Relaxed structures from a DFT study of these cases:
- an As vacancy with added H near the interface of Al2O3 on Ga-terminated GaAs(001)
- an As vacancy near the interface of Al2O3 on Ga-terminated GaAs(001)

They can include metastable forms and reference structures, such as a clean host or a free molecule. Learned potentials proposed many of the starting structures, and made any amorphous part.

A periodic cell (Al56As47Ga56H3O95, charge +2), relaxed in r2SCAN:
257
Lattice="11.3358 0 0 0 11.3358 0 -0.0466 0.1965 31.2178" pbc="T T T"
Ga 8.634 8.72 0.179
Ga 2.584 8.841 0.228
Ga 8.162 2.764 0.306
Ga 0.105 11.289 0.299
Ga 5.262 0.507 0.443
Ga 5.681 5.468 0.41
Ga 2.942 3.039 0.845
As 9.797 4.338 1.411
As 1.256 7.188 1.483
As 6.997 7.295 1.455
As 4.08 10.122 1.68
As 9.873 10.102 1.736
As 1.337 1.501 1.773
As 6.931 1.48 1.884
As 4.347 4.446 2.102
Ga 8.418 5.803 2.906
Ga 11.21 3.025 2.996
Ga 11.279 8.584 3.042
Ga 5.579 8.667 2.981
Ga 2.661 5.897 3.079
Ga 2.741 0.138 3.204
Ga 8.428 0.085 3.196
Ga 5.71 2.965 3.396
As 9.815 7.187 4.433
As 9.827 1.622 4.494
As 1.289 4.407 4.474
As 4.138 7.305 4.461
As 1.302 10.032 4.524
As 6.961 10.013 4.523
As 4.156 1.546 4.622
As 7.125 4.494 4.576
Ga 11.236 0.165 5.889
Ga 2.706 3.005 5.935
Ga 11.225 5.818 5.902
Ga 5.566 5.87 5.877
Ga 8.412 8.604 5.887
Ga 2.748 8.677 5.936
Ga 5.579 0.119 5.98
Ga 8.472 3.03 5.971
As 1.296 1.569 7.349
As 7.014 1.588 7.33
As 4.156 4.441 7.301
As 1.313 7.251 7.326
As 6.969 7.256 7.342
As 9.823 10.066 7.292
As 9.853 4.435 7.397
As 4.13 10.076 7.393
Ga 8.438 0.161 8.714
Ga 5.562 3.005 8.706
Ga 2.74 5.842 8.722
Ga 11.24 8.681 8.74
Ga 2.698 0.159 8.788
Ga 11.236 2.981 8.779
Ga 8.4 5.868 8.755
Ga 5.563 8.669 8.768
As 4.152 1.588 10.143
As 1.327 4.427 10.132
As 6.987 4.421 10.131
As 7.013 10.104 10.133
As 9.821 1.544 10.196
As 4.12 7.273 10.184
As 9.812 7.303 10.187
As 1.25 10.1 10.249
Ga 5.639 0.208 11.516
Ga 2.7 2.982 11.52
Ga 8.382 2.986 11.537
Ga 5.564 5.83 11.518
Ga 11.251 5.849 11.527
Ga 2.671 8.655 11.624
Ga 8.424 8.773 11.6
Ga 11.162 0.163 11.736
As 4.091 4.437 12.885
As 9.887 4.362 12.894
As 7.06 7.238 12.935
As 4.193 10.158 12.945
As 1.355 1.606 13.043
As 6.94 1.655 12.989
As 1.225 7.236 13.071
As 9.638 10.171 13.246
Ga 5.301 8.373 14.087
Ga 5.395 3.03 14.332
Ga 8.516 5.771 14.271
Ga 2.881 0.269 14.431
Ga 11.302 3.079 14.435
Ga 2.69 5.722 14.361
Ga 11.153 8.701 14.51
Ga 8.19 0.391 14.698
As 6.954 4.466 15.545
As 1.471 10.089 15.691
As 4.109 7.14 15.758
As 9.896 1.75 15.911
As 9.852 6.995 15.879
As 4.186 1.661 16.012
As 1.453 4.313 15.963
Ga 6.46 0.716 16.52
Ga 0.089 0.206 17.004
Ga 8.315 3.248 17.074
Ga 5.616 5.756 17.073
Ga 2.633 8.484 17.143
Ga 0.308 5.974 17.323
H 5.252 9.949 17.264
Ga 2.398 2.69 17.645
O 5.866 10.593 17.65
O 1.035 7.682 17.85
O 7.102 1.991 17.873
Ga 8.648 6.554 17.926
H 4.847 4.804 18.043
O 6.778 6.913 18.07
O 1.268 1.204 18.202
O 8.907 4.574 18.308
O 3.935 8.83 18.426
O 10.939 10.416 18.389
Al 0.074 8.767 18.948
O 0.093 5.074 18.955
O 9.745 7.61 19.026
O 2.808 3.841 19.064
Al 5.635 10.606 19.381
O 1.621 9.798 19.604
Al 0.892 11.419 19.616
Al 7.147 2.133 19.654
Al 10.091 3.96 19.656
Al 6.214 7.421 19.713
Al 3.242 9.37 19.921
O 8.945 2.323 20.008
O 6.824 0.38 20.081
O 6.444 3.771 20.093
O 6.352 9.172 20.133
Al 4.366 3.878 20.155
Al 1.442 4.729 20.18
O 5.043 6.211 20.326
O 4.144 10.876 20.275
O 0.274 3.097 20.389
O 1.92 6.715 20.382
O 7.663 6.762 20.505
O 4.483 2.231 20.644
Al 9.204 7.648 20.733
O 11.163 8.519 20.771
O 10.784 11.369 20.752
Al 7.418 5.043 20.914
O 1.884 0.893 20.998
O 9.195 4.738 21.006
Al 3.511 6.606 21.127
Al 9.644 1.287 21.241
O 3.892 8.42 21.24
Al 7.422 10.407 21.248
Al 3.645 0.92 21.319
O 3.131 4.708 21.288
O 8.791 9.289 21.269
Al 0.605 7.043 21.557
O 0.437 5.242 21.733
Al 10.418 9.902 21.682
Al 0.926 2.184 21.753
O 8.476 0.331 22.125
O 9.964 6.977 22.243
Al 10.112 5.122 22.525
Al 4.999 9.038 22.515
O 10.688 1.857 22.587
O 6.828 5.1 22.576
O 6.359 10.221 22.694
O 1.979 2.934 22.927
O 3.519 6.538 22.983
O 6.115 7.728 23.033
O 4.014 0.567 23.08
Al 2.883 4.528 23.121
O 6.666 2.027 23.22
O 1.041 7.639 23.172
Al 5.412 6.044 23.324
O 9.033 3.785 23.429
O 10.81 9.85 23.362
O 4.603 4.36 23.523
Al 7.249 3.684 23.573
Al 7.674 0.335 23.747
O 3.706 9.249 23.72
Al 10.669 7.448 23.962
Al 2.614 7.785 23.997
Al 5.241 1.426 24.079
Al 9.869 2.38 24.065
Al 7.248 8.681 24.12
O 10.728 5.677 24.151
O 1.546 0.711 24.275
O 8.275 10.101 24.414
Al 3.038 10.852 24.358
Al 0.406 10.731 24.551
Al 1.569 2.651 24.69
O 8.801 7.726 24.704
O 2.078 4.493 24.777
O 8.747 1.324 24.861
O 6.403 0.409 25.121
O 11.155 2.991 25.059
O 5.274 6.211 25.061
O 1.746 9.685 25.073
O 4.519 2.52 25.24
O 6.75 4.096 25.19
Al 4.948 4.331 25.299
Al 10.87 4.691 25.549
Al 9.504 9.379 25.498
O 11.005 8.156 25.62
O 6.137 8.886 25.569
O 2.304 7.137 25.678
O 4.003 11.367 25.777
O 10.586 10.794 25.87
Al 5.834 7.273 26.309
Al 1.307 8.477 26.319
Al 5.628 10.468 26.304
Al 7.752 1.128 26.434
O 2.012 2.259 26.422
O 9.347 5.085 26.391
Al 2.276 5.417 26.443
Al 3.686 1.679 26.509
O 3.885 4.665 26.649
Al 8.937 7.07 26.551
Al 7.553 4.534 26.739
O 7.313 6.467 26.789
O 0.548 5.113 26.909
O 7.906 2.75 27.06
O 8.848 8.896 27.074
O 4.651 7.211 27.59
Al 10.509 11.093 27.606
O 6.642 11.45 27.557
O 9.019 0.651 27.843
Al 0.831 2.301 27.801
O 6.076 4.505 27.85
O 2.071 9.038 27.815
O 4.767 9.824 27.772
O 0.671 0.561 28.07
O 4.36 1.655 28.112
O 10.622 3.109 28.068
O 9.886 6.9 28.051
Al 10.316 5.142 28.184
Al 4.481 5.497 28.192
O 2.669 5.641 28.426
Al 3.729 8.502 28.386
Al 8.962 2.635 28.483
O 10.987 9.684 28.52
Al 4.815 11.294 28.717
O 8.58 4.485 28.831
Al 9.623 8.552 28.788
Al 1.418 10.379 28.941
O 1.898 2.922 29.072
Al 7.666 11.437 29.212
O 3.024 11.331 29.278
Al 6.873 4.806 29.369
Al 3.168 1.766 29.463
Al 1.709 4.726 29.563
O 0.029 5.321 29.656
O 8.39 9.822 29.702
O 5.388 5.798 29.795
O 8.223 1.839 29.918
O 5.984 11.436 30.04
O 3.537 8.466 30.075
H 10.715 0.933 30.358
O 9.768 7.749 30.503
O 1.175 10.173 30.717
O 4 2.047 30.971
O 6.908 4.283 31.03
O 2.256 4.641 31.156
Ga 10.834 6.303 31.182

A periodic cell (Al56As47Ga56H3O95, charge +2), relaxed in r2SCAN:
257
Lattice="11.3358 0 0 0 11.3358 0 -0.0466 0.1965 31.2178" pbc="T T T"
O 1.803 4.143 0.247
Ga 8.681 8.708 0.192
Ga 8.176 2.75 0.295
Ga 2.586 8.833 0.261
Ga 0.145 11.274 0.337
Ga 5.798 5.52 0.368
Ga 5.28 0.486 0.507
Ga 2.893 2.929 0.986
As 9.828 4.306 1.424
As 1.275 7.168 1.507
As 7.073 7.288 1.516
As 4.114 10.076 1.732
As 9.909 10.083 1.764
As 1.357 1.368 1.926
As 6.973 1.474 1.907
As 4.381 4.459 1.999
Ga 8.473 5.769 2.946
Ga 11.245 2.992 3.023
Ga 5.628 8.636 3.036
Ga 2.712 5.87 3.074
Ga 11.315 8.565 3.075
Ga 8.472 0.071 3.225
Ga 2.8 0.048 3.315
Ga 5.724 2.993 3.364
As 9.868 1.594 4.546
As 1.346 4.38 4.492
As 9.866 7.162 4.475
As 4.183 7.258 4.506
As 4.22 1.541 4.644
As 7.152 4.468 4.608
As 1.338 9.965 4.612
As 7.023 9.993 4.568
Ga 11.286 0.14 5.95
Ga 5.616 5.841 5.938
Ga 11.285 5.792 5.929
Ga 8.474 8.578 5.941
Ga 5.654 0.124 6.007
Ga 2.763 2.984 5.97
Ga 8.501 2.998 6.006
Ga 2.804 8.624 6.001
As 1.366 1.546 7.402
As 7.063 1.579 7.405
As 4.207 4.402 7.374
As 9.904 4.403 7.42
As 1.364 7.204 7.386
As 7.04 7.222 7.403
As 9.881 10.042 7.369
As 4.217 10.059 7.406
Ga 2.817 0.146 8.812
Ga 8.489 0.145 8.778
Ga 5.624 2.992 8.811
Ga 11.291 2.967 8.815
Ga 2.784 5.806 8.786
Ga 8.464 5.809 8.815
Ga 5.637 8.662 8.804
Ga 11.315 8.652 8.807
As 9.879 1.546 10.239
As 1.37 4.402 10.211
As 4.197 7.245 10.209
As 9.879 7.243 10.243
As 7.052 10.099 10.202
As 4.218 1.564 10.261
As 7.039 4.415 10.261
As 1.432 10.055 10.263
Ga 0.01 0.159 11.631
Ga 8.431 2.943 11.65
Ga 2.771 3.005 11.617
Ga 11.312 5.817 11.637
Ga 5.58 5.856 11.632
Ga 8.473 8.723 11.608
Ga 5.718 0.192 11.662
Ga 2.821 8.6 11.7
As 4.184 4.427 13.041
As 9.859 4.403 13.005
As 9.919 10.076 13.013
As 1.401 1.603 13.067
As 7.043 7.288 13.053
As 4.302 10.069 13.117
As 7.043 1.583 13.162
As 1.411 7.183 13.155
Ga 8.365 5.708 14.431
Ga 11.202 8.576 14.437
Ga 8.534 0.098 14.482
Ga 2.919 0.28 14.477
Ga 5.562 3.08 14.508
Ga 11.29 3.063 14.457
Ga 2.719 5.628 14.56
As 5.829 8.786 14.643
As 1.36 10.145 15.621
As 9.824 1.693 15.826
As 6.716 4.714 15.873
H 3.685 6.542 15.936
As 9.829 7.06 15.852
As 4.103 1.74 16.016
As 1.332 4.342 16.07
Ga 7.259 10.225 16.106
Ga 4.762 7.652 16.609
Ga 8.081 3.068 16.893
Ga 0.079 0.33 17.009
Ga 5.8 0.435 17.162
Ga 8.427 8.435 17.284
Ga 0.101 6.011 17.373
Ga 2.411 2.712 17.63
Ga 2.098 9.078 17.602
O 6.926 1.851 17.882
H 6.376 6.331 17.865
O 0.777 7.763 17.942
O 3.886 8.668 17.904
O 6.026 7.227 18.041
O 1.245 1.259 18.219
O 11.116 10.424 18.423
O 8.665 3.736 18.497
O 4.739 11.229 18.646
O 9.377 8.013 18.916
Al 11.003 8.736 18.91
O 2.945 3.857 18.998
O 11.234 5.079 18.962
O 2.218 10.048 19.256
Al 7.551 2.387 19.477
Al 3.984 9.767 19.489
Al 1.02 11.361 19.6
Al 10.024 3.829 19.679
Al 5.804 7.525 19.925
Al 5.234 0.719 20.083
O 6.368 3.688 20.098
O 9.165 2.225 20.236
Al 4.388 3.935 20.187
Al 1.345 4.723 20.167
O 6.938 0.707 20.284
O 0.361 3.127 20.345
O 4.91 5.858 20.271
O 1.83 6.573 20.292
O 7.371 6.765 20.347
O 6.233 9.284 20.353
Al 8.857 7.652 20.628
O -0.022 8.594 20.646
O 4.352 2.122 20.728
O 4.142 8.241 20.658
Al 7.27 5.057 20.838
O 10.873 11.253 20.796
O 9.059 4.794 20.917
O 1.828 0.865 21.035
Al 3.422 6.543 21.003
O 4.268 10.861 21.086
O 8.752 9.311 21.21
Al 7.384 10.489 21.199
O 2.999 4.591 21.299
Al 9.735 1.12 21.376
Al 0.517 7.022 21.447
Al 0.899 2.212 21.717
O 0.313 5.224 21.702
Al 10.41 9.784 21.664
Al 3.392 1.037 21.788
O 9.884 7.052 22.036
Al 5.013 9.305 22.106
O 8.56 0.237 22.233
Al 9.991 5.187 22.443
O 6.761 5.165 22.536
O 10.754 1.847 22.634
O 3.537 6.645 22.82
O 6.444 10.318 22.794
O 2.13 2.711 22.887
O 6.02 7.86 22.901
O 1.004 7.633 23.042
Al 2.898 4.4 23.064
O 6.656 2.084 23.265
Al 5.353 6.176 23.278
O 4.009 0.752 23.398
O 9.007 3.81 23.364
O 3.641 9.369 23.378
O 10.756 9.676 23.373
Al 7.223 3.761 23.547
O 4.572 4.409 23.566
Al 7.652 0.333 23.77
Al 2.593 7.905 23.809
Al 10.624 7.561 23.888
Al 9.838 2.419 24.05
Al 7.099 8.847 24.033
O 10.625 5.77 24.059
O 1.506 0.635 24.304
Al 5.315 1.557 24.265
Al 3.083 10.837 24.41
O 8.227 10.149 24.532
Al 0.4 10.617 24.523
O 2.005 4.42 24.609
Al 1.523 2.535 24.674
O 8.787 7.777 24.67
O 8.753 1.35 24.861
O 11.146 3.046 25.007
O 5.276 6.29 25.023
O 1.805 9.599 24.984
O 6.414 0.473 25.212
O 6.76 4.176 25.177
O 4.587 2.62 25.434
Al 4.96 4.44 25.358
Al 10.854 4.769 25.455
O 2.327 7.141 25.482
Al 9.46 9.365 25.508
O 11.023 8.147 25.598
O 6.064 8.936 25.56
O 10.609 10.747 25.851
O 3.986 11.351 25.888
Al 2.237 5.433 26.08
Al 5.825 7.317 26.311
Al 1.338 8.416 26.262
O 2.012 2.267 26.412
O 9.361 5.108 26.355
Al 5.647 10.498 26.377
Al 7.789 1.129 26.451
Al 8.933 7.073 26.525
Al 3.689 1.684 26.59
O 3.778 4.841 26.637
Al 7.566 4.547 26.735
O 0.609 5.219 26.778
O 7.302 6.483 26.789
O 7.918 2.765 27.051
O 8.847 8.888 27.095
O 4.613 7.22 27.576
Al 10.535 11.068 27.584
O 6.689 11.457 27.612
O 9.075 0.673 27.823
Al 0.852 2.282 27.822
O 6.049 4.506 27.842
O 2.087 9.002 27.765
O 4.818 9.82 27.843
O 10.665 3.15 28.022
O 9.904 6.898 28.023
O 0.694 0.536 28.053
O 4.354 1.642 28.196
Al 10.37 5.161 28.15
Al 4.509 5.528 28.268
Al 3.743 8.512 28.404
Al 9.002 2.643 28.455
O 11.003 9.671 28.524
O 8.616 4.498 28.78
Al 9.64 8.535 28.788
Al 4.819 11.282 28.795
Al 1.422 10.336 28.946
O 2.967 5.439 29.021
O 1.874 2.845 29.139
Al 7.689 11.442 29.241
Al 6.94 4.847 29.333
O 3.022 11.288 29.311
Al 3.153 1.72 29.538
O 0.081 5.34 29.617
O 8.425 9.83 29.727
Al 1.713 4.6 29.787
O 5.648 6.01 29.763
O 8.274 1.84 29.902
O 3.52 8.499 30.085
O 6.007 11.439 30.095
H 10.789 0.975 30.417
O 9.789 7.725 30.499
O 1.174 10.144 30.73
O 6.919 4.242 30.976
O 3.967 1.991 31.054
Ga 10.865 6.268 31.177

A periodic cell (Al56As47Ga56H3O95, charge +2), relaxed in r2SCAN:
257
Lattice="11.3358 0 0 0 11.3358 0 -0.0466 0.1965 31.2178" pbc="T T T"
O 1.794 4.129 0.249
Ga 8.676 8.705 0.193
Ga 8.175 2.743 0.288
Ga 2.574 8.828 0.267
Ga 0.139 11.269 0.342
Ga 5.798 5.507 0.365
Ga 5.278 0.48 0.51
Ga 2.889 2.925 0.996
As 9.825 4.299 1.423
As 1.272 7.159 1.509
As 7.072 7.28 1.511
As 4.112 10.07 1.732
As 9.907 10.076 1.766
As 1.357 1.359 1.93
As 6.976 1.468 1.904
As 4.383 4.454 2.001
Ga 8.474 5.763 2.948
Ga 11.247 2.986 3.026
Ga 5.629 8.63 3.036
Ga 2.716 5.866 3.08
Ga 11.317 8.559 3.08
Ga 8.475 0.067 3.23
Ga 2.805 0.042 3.32
Ga 5.729 2.987 3.366
As 9.874 1.588 4.549
As 1.351 4.373 4.493
As 9.87 7.154 4.477
As 4.191 7.253 4.51
As 4.227 1.534 4.646
As 7.158 4.461 4.609
As 1.345 9.957 4.615
As 7.027 9.987 4.568
Ga 5.627 5.836 5.944
Ga 11.294 5.786 5.933
Ga 8.48 8.573 5.944
Ga 5.664 0.119 6.011
Ga 11.296 0.135 5.954
Ga 2.773 2.979 5.973
Ga 8.511 2.995 6.012
Ga 2.814 8.619 6.008
As 1.38 1.54 7.405
As 7.075 1.574 7.408
As 4.219 4.398 7.376
As 9.917 4.398 7.426
As 1.376 7.196 7.39
As 7.051 7.216 7.41
As 9.893 10.034 7.369
As 4.231 10.054 7.412
Ga 2.834 0.143 8.819
Ga 8.505 0.139 8.777
Ga 5.64 2.992 8.815
Ga 11.309 2.962 8.821
Ga 2.8 5.8 8.794
Ga 8.484 5.81 8.826
Ga -0.007 8.646 8.811
Ga 5.649 8.655 8.816
As 9.901 1.533 10.238
As 1.392 4.393 10.219
As 4.203 7.245 10.221
As 7.08 10.088 10.205
As 4.241 1.561 10.264
As 7.053 4.419 10.264
As 9.905 7.24 10.256
As 1.45 10.046 10.264
Ga 0.033 0.146 11.635
Ga 8.454 2.938 11.636
Ga 2.797 2.999 11.628
Ga 5.601 5.868 11.642
Ga 8.507 8.726 11.625
Ga 5.739 0.177 11.656
Ga 0.013 5.816 11.652
Ga 2.82 8.594 11.725
As 4.202 4.438 13.045
As 9.884 4.391 12.99
As 9.962 10.071 13.04
As 1.433 1.581 13.073
As 7.08 1.565 13.145
As 7.064 7.305 13.059
As 4.328 10.059 13.116
As 1.42 7.177 13.203
Ga -0.013 3.054 14.434
Ga 8.388 5.695 14.407
Ga 8.572 0.108 14.492
Ga 2.944 0.247 14.488
Ga 5.633 3.098 14.458
Ga 11.187 8.549 14.513
Ga 2.808 5.677 14.618
As 5.871 8.819 14.654
As 1.452 10.065 15.682
As 9.892 1.694 15.84
As 6.723 4.729 15.846
As 9.731 7.062 15.906
As 4.119 1.777 15.989
As 1.334 4.372 16.041
H 3.812 6.564 15.953
Ga 7.406 10.164 16.132
Ga 4.975 7.619 16.703
Ga 8.159 3.146 16.849
Ga 0.155 0.293 17
Ga 5.99 0.548 16.974
Ga 0.055 6.008 17.348
Ga 8.08 8.203 17.413
Ga 2.376 2.767 17.605
Ga 2.174 8.973 17.7
O 6.975 1.923 17.823
O 6.356 7.408 17.972
O 0.755 7.747 17.955
O 3.972 8.542 18.06
H 3.803 0.326 18.212
O 1.336 1.218 18.224
O 11.169 10.409 18.433
O 8.683 3.774 18.491
O 4.633 11.338 18.603
O 9.305 7.973 18.924
Al 10.918 8.717 18.856
O 2.897 3.893 18.998
O 11.239 5.089 18.953
O 2.316 10.046 19.29
Al 7.555 2.449 19.428
Al 4.079 9.673 19.637
Al 1.04 11.314 19.612
Al 10.026 3.863 19.681
Al 5.845 7.518 19.729
Al 5.197 0.79 20.131
O 6.349 3.719 20.074
Al 4.374 3.998 20.136
Al 1.35 4.746 20.141
O 4.861 5.917 20.113
O 6.106 9.362 20.134
O 6.897 0.721 20.197
O 9.136 2.265 20.244
O 0.354 3.144 20.339
O 1.847 6.598 20.296
O 7.322 6.812 20.432
Al 8.845 7.637 20.643
O 11.249 8.587 20.611
O 4.305 2.177 20.727
Al 7.251 5.086 20.829
O 4.131 8.258 20.835
O 10.844 11.252 20.781
O 9.045 4.847 20.902
O 1.805 0.852 21.046
Al 3.441 6.559 21.014
Al 7.312 10.488 21.125
O 4.269 10.919 21.099
O 8.681 9.312 21.171
O 3.038 4.628 21.302
Al 9.705 1.125 21.35
Al 0.522 7.048 21.424
Al 10.346 9.787 21.636
Al 0.873 2.21 21.7
O 0.298 5.254 21.673
Al 3.348 1.103 21.829
O 9.861 7.077 22.071
O 8.506 0.239 22.177
Al 4.974 9.258 22.224
Al 9.983 5.206 22.436
O 6.718 5.154 22.522
O 10.729 1.843 22.616
O 6.413 10.3 22.734
O 2.142 2.702 22.852
O 3.534 6.611 22.857
O 1 7.648 23.027
O 6.013 7.85 22.964
Al 2.916 4.413 23.064
O 6.627 2.079 23.252
O 8.987 3.817 23.339
Al 5.348 6.161 23.322
O 10.727 9.676 23.345
O 3.984 0.757 23.423
Al 7.199 3.756 23.534
O 3.62 9.363 23.451
O 4.574 4.389 23.608
Al 7.627 0.316 23.734
Al 2.576 7.882 23.824
Al 10.611 7.566 23.865
Al 9.815 2.424 24.028
O 10.624 5.773 24.051
Al 7.125 8.795 24.068
O 1.477 0.642 24.291
Al 5.303 1.554 24.278
Al 3.049 10.846 24.444
O 8.219 10.138 24.497
Al 0.365 10.622 24.501
O 1.99 4.41 24.592
Al 1.509 2.534 24.661
O 8.748 7.768 24.674
O 8.731 1.341 24.826
O 11.129 3.044 24.984
O 1.76 9.618 25.005
O 5.272 6.278 25.063
O 6.402 0.446 25.19
O 6.77 4.18 25.17
Al 4.97 4.426 25.401
Al 10.841 4.766 25.443
O 4.611 2.609 25.474
O 2.293 7.138 25.487
Al 9.441 9.363 25.505
O 10.993 8.145 25.582
O 6.073 8.928 25.583
O 10.58 10.75 25.835
O 3.969 11.351 25.908
Al 2.218 5.423 26.072
O 9.355 5.112 26.342
Al 5.824 7.313 26.341
Al 1.304 8.421 26.268
Al 7.781 1.117 26.429
O 2.001 2.266 26.401
Al 5.637 10.492 26.385
Al 8.927 7.068 26.528
Al 3.678 1.685 26.607
O 3.749 4.829 26.644
Al 7.571 4.541 26.737
O 0.594 5.206 26.77
O 7.301 6.479 26.815
O 7.909 2.753 27.029
O 8.835 8.885 27.092
O 4.595 7.214 27.586
Al 10.526 11.067 27.572
O 6.689 11.45 27.596
O 9.069 0.673 27.807
Al 0.841 2.279 27.816
O 6.023 4.497 27.817
O 2.07 8.994 27.768
O 4.804 9.815 27.849
O 0.686 0.531 28.04
O 10.652 3.145 28.011
O 9.907 6.897 28.018
Al 10.362 5.154 28.142
O 4.337 1.634 28.213
Al 4.481 5.521 28.272
Al 8.99 2.627 28.437
Al 3.725 8.506 28.409
O 10.992 9.666 28.508
O 8.588 4.491 28.742
Al 9.63 8.532 28.788
Al 4.787 11.269 28.81
Al 1.404 10.329 28.947
O 2.939 5.442 29.023
O 1.86 2.839 29.135
Al 7.675 11.436 29.232
Al 6.915 4.829 29.316
O 2.997 11.283 29.321
Al 3.134 1.715 29.551
O 0.061 5.326 29.618
O 8.418 9.827 29.721
Al 1.695 4.591 29.791
O 5.623 5.984 29.757
O 8.263 1.834 29.888
O 3.513 8.502 30.088
O 5.996 11.431 30.09
H 10.789 0.972 30.417
O 9.783 7.723 30.494
O 1.154 10.129 30.729
O 6.918 4.233 30.961
O 3.96 1.984 31.059
Ga 10.855 6.264 31.179
